- GaNdSb2 (No. 122): r²SCAN+rVV10 (remark: 4f moments left out) net magnetic moment μ 0.00 μB/atom
- Na2PRb (No. 59): r²SCAN+rVV10 net magnetic moment μ 0.00 μB/atom
- LiTi3O6 (C2/m): r2SCAN net magnetic moment μ 0.00 μB/atom
- AuO4V (No. 2): r²SCAN+U net magnetic moment μ 0.00 μB/atom